First-principles data

monoclinic As3Sr2Zn2 in #12 was studied in r²SCAN, where its shear modulus equals 37 GPa and its Young's modulus equals 90 GPa.
monoclinic Bi2CaO4 in #12 was studied in r2SCAN+rVV10, where its shear modulus equals 32 GPa and its Young's modulus equals 81 GPa.
monoclinic Li4Ni3O16Sb2Ti3 in #8 was studied in r2SCAN+U, where its shear modulus equals 72 GPa and its Young's modulus equals 185 GPa.
ScTiB4 in P6/mmm was studied in r²SCAN, where its shear modulus equals 240 GPa and its Young's modulus equals 530 GPa.
Within r2SCAN+rVV10, rhombohedral Mo3SeTe3 in #148 is found to have a shear modulus of 15.8 GPa and a Young's modulus of 41.8 GPa.
orthorhombic BaMg2Se3 in #71 was studied in r2SCAN+rVV10, where its shear modulus equals 28 GPa and its Young's modulus equals 71 GPa.
Within r²SCAN, orthorhombic Cu4Si4Zr3 in #71 is found to have a shear modulus of 93 GPa and a Young's modulus of 233 GPa.
Within r²SCAN, orthorhombic Si11Y8 in #44 is found to have a shear modulus of 67 GPa and a Young's modulus of 162 GPa.
Within r²SCAN, hexagonal Ge3Y5 in #193 is found to have a shear modulus of 55 GPa and a Young's modulus of 133 GPa.
Within r²SCAN, Tl2BaO2 in R-3m is found to have a shear modulus of 11 GPa and a Young's modulus of 30 GPa.
RbMoBr3Cl3 in Cm was studied in r2SCAN+U+rVV10, where its shear modulus equals 6 GPa and its Young's modulus equals 15 GPa.
Within r2SCAN+U, monoclinic AsCu2O7V in #9 is found to have a shear modulus of 29 GPa and a Young's modulus of 79 GPa.
Sr3AlN3 in P63/m was studied in r²SCAN, where its shear modulus equals 38 GPa and its Young's modulus equals 94 GPa.
Within r2SCAN+rVV10, tetragonal B2MnTa2 in #127 is found to have a shear modulus of 210 GPa and a Young's modulus of 498 GPa.
Within r²SCAN, LuY3N4 in Cmmm is found to have a shear modulus of 134 GPa and a Young's modulus of 320 GPa.
tetragonal SbTeTh in #129 was studied in r2SCAN+rVV10, where its shear modulus equals 36 GPa and its Young's modulus equals 94 GPa.